Within r2SCAN, trigonal Zn4HfTe6 (P-3m1, no. 164) is found to have an E_f of -0.55 eV/atom. orthorhombic Li3Cu2Al5S10 (Pna2_1, no. 33) was studied in r2SCAN, where its E_f equals -1.28 eV/atom. Within r2SCAN+rVV10, rhombohedral K2Mg5SnO8 (R-3m, no. 166) is found to have an E_f of -2.53 eV/atom. Within r2SCAN, tetragonal WIr4Tl (I4/mmm, no. 139) is found to have an E_f of -0.07 eV/atom. Within HSE06, monoclinic KNdCuWO6 (P2_1, no. 4) is found to have an E_f of -2.24 eV/atom. Within r2SCAN+U+rVV10, orthorhombic Sr2NiF6 (Pbca, no. 61) is found to have an E_f of -3.59 eV/atom. rhombohedral PuBN2 (R-3c, no. 167) was studied in r2SCAN, where its E_f equals -1.42 eV/atom. Within r2SCAN+rVV10, tetragonal CsScO2 (P4/nmm, no. 129) is found to have an E_f of -2.96 eV/atom. trigonal Ba4Ir2O9 (P-3m1, no. 164) was studied in r2SCAN, where its E_f equals -2.08 eV/atom. Within HSE06, Th3N4 (I-43d) is found to have an E_f of -1.59 eV/atom. In the lab, Th3N4 (R-3m) shows a formation enthalpy of -1290 kJ/mol (298 K). Within PBEsol, tetragonal ZrTa2 (I4/mmm, no. 139) is found to have an E_f of 0.05 eV/atom. Within r2SCAN, tetragonal ZrSe (I4_1md, no. 109) is found to have an E_f of -1.54 eV/atom. Ca7SnNb8F48 (Cm) was studied in r2SCAN, where its E_f equals -3.52 eV/atom. Within r2SCAN, Pt3Si (Cmcm) is found to have an E_f of -0.60 eV/atom. When Pt3Si (phase not stated) is measured, the formation enthalpy is -210.9 kJ/mol. YbRh2Ge2 (P4/nmm) was studied in PBEsol, where its E_f equals -0.80 eV/atom. Na12(CN2)5 (C2/m) was studied in r2SCAN+rVV10, where its E_f equals -0.55 eV/atom. Within r2SCAN+rVV10, trigonal Ga2Al7As9 (P31m, no. 157) is found to have an E_f of -0.57 eV/atom. rhombohedral Ca6Ir (R-3, no. 148) was studied in r2SCAN, where its E_f equals -0.18 eV/atom. Within r2SCAN+rVV10, triclinic Ag7Te4 (P1, no. 1) is found to have an E_f of -0.06 eV/atom. monoclinic LiGeO2F (P2_1/m, no. 11) was studied in r2SCAN+rVV10, where its E_f equals -2.38 eV/atom. Within r2SCAN+rVV10, monoclinic Cu3Mg2VO6 (C2/m, no. 12) is found to have an E_f of -1.96 eV/atom. Within r2SCAN, orthorhombic Sr7Ag24CuF48 (Cmm2, no. 35) is found to have an E_f of -1.99 eV/atom. triclinic NaGdCd10O8S4 (P1, no. 1) was studied in r2SCAN, where its E_f equals -1.24 eV/atom. Within HSE06+D3, As15Te2S16Br15 (P1) (no spin) is found to have an E_f of -0.25 eV/atom.